We ran HSE06 on the neutral V(K) defect (site 2 of 3) in K5F4Cl (#166) (40-atom cell, from the pure elements) (remark: doubtful: it includes the strain energy of another functional's geometry) and found that its ΔEf is 5.6 eV. When the neutral V(O) defect (2-fold site) in CsPO3 (#62) (40-atom cell, from the pure elements) is calculated with PBEsol, the ΔEf is 4.0 eV. When the neutral V(Si) defect (site 13 of 14) in ordered Sn0.0625Ge0.0625Si0.875 (#8) (48-atom cell, from the pure elements) is calculated with r2SCAN+rVV10 (remark: doubtful: it includes the strain energy of another functional's geometry), the ΔEf is 3.6 eV. We ran r²SCAN on a neutral Pt vacancy in PuPt2 (Fd-3m) (24-atom cell, Pt-rich) (remark: doubtful: it includes the strain energy of another functional's geometry) and found that its ΔEf is 1.3 eV. When the neutral V(In) defect (site 2 of 3) in Sc3In5 (#65) (32-atom cell, In-rich) is calculated with vdW-DF3-opt2 (remark: doubtful: it includes the strain energy of another functional's geometry), the ΔEf is 1.6 eV. We ran OFR2 on a neutral Ti vacancy in K2TiS3 (C2/c) (24-atom cell, from the pure elements) (remark: doubtful: it includes the strain energy of another functional's geometry) and found that its ΔEf is 6.2 eV. We ran r²SCAN on the neutral V(Pd) defect in SrPdSn3 (#107) (25-atom cell, from the pure elements) and found that its ΔEf is 1.7 eV. When a neutral Cu vacancy (4-fold site) in Sr2PdCu3Sn4 (P-4m2) (30-atom cell, from the pure elements) is calculated with r2SCAN+D3(BJ)-ATM, the ΔEf is 0.5 eV.